Simulation summary

| Crystal | Case | Method | Remark | log10 k for the surface reaction of the adsorbed reactant (k in s⁻¹, 400 °C) | log10 k for the surface reaction of the adsorbed reactant (k in s⁻¹, 600 °C) | log10 k for the surface reaction of the adsorbed reactant (k in s⁻¹, 800 °C) | log10 k for the surface reaction of the adsorbed reactant (k in s⁻¹, 1000 °C) |
|---|---|---|---|---|---|---|---|
| silicon (001)-2x1 passivated with hydrogen except at the sites involved | reaction AlCl3(g) → AlCl2* + Cl* (dissociative adsorption) at the two atoms of one dimer (bare Si and bare Si), 2.36 nm² cell | transition-state theory on HSE06-D3(BJ)//r2SCAN+rVV10 with a ωB97M-V cluster correction | r2SCAN+rVV10 missed its lab check on barriers; the saddle may be that of another motion | 11.3 | 11.6 | 11.8 | 11.9 |